r²SCAN predicts that an O atom (bonded to 1 Ga and 3 Zn; 2.94 Å from the defect) at interstitial H (charge -1; as a hydroxyl; nearest metals Ga at 2.4 Å, Zn at 2.5 Å, Zn at 2.5 Å, Zn at 2.9 Å and Ga at 3.1 Å) in low-density a-InGaZnO4 (ρ = 5.53 g/cm³) (remark: such values missed their lab check; a learned potential made the glass; it may ionize in a larger cell; metals trap two of the electrons, and in HSE06 such forms are almost never as stable as charge +1; includes a lasting rearrangement of the glass; the sign means little, as η is near 1) has a ¹⁷O C_Q of 2.99 MHz and a η_Q of 0.99.